r2SCAN run on MgZn7Se8 (space group F-43m, No. 216), P_i center, chemically ordered alloy (remark: the guest may have taken a host atom's site) finished: nearest-neighbor P-Se distance (charge state +3) = 2.29 Å
r2SCAN run on MgZn3Se4 (space group P-43m, No. 215), P_Mg center, chemically ordered alloy finished: nearest-neighbor P-Se distance (charge state 0) = 2.52 Å, P off-site displacement, q = 0 = 0.65 Å, nearest-neighbor P-Zn distance (charge state -1) = 2.36 Å, P off-site displacement, q = -1 = 0.83 Å